formula & symmetry & method & remark & ω_max(Γ) [1/cm] \\
\hline
monoclinic C7H9N & C2/c, #15 & PET-MAD-S 1.6+D3(BJ) (machine-learned potential) & without LO-TO splitting & 3133 \\